- α-cristobalite SiO2(101) with 4.9 single silanols per nm², C atom (in C2H5F4W; bonded to 3 H and C) of the adsorbed product of the step O-WF5* + BEt3 → O-WEtF4* + BEt2F (earlier: WF6 binds at O-H and loses F as HF), coverage 0.61 per nm²: HSE06 ΔSCF on r²SCAN+rVV10 geometries (remark: its lab check passed, but had no case like this; the product may have lower forms) BE(C 1s) relative to E<sub>vac</sub> of the surface prior to adsorption (single-line experimental calibration) 290.26 eV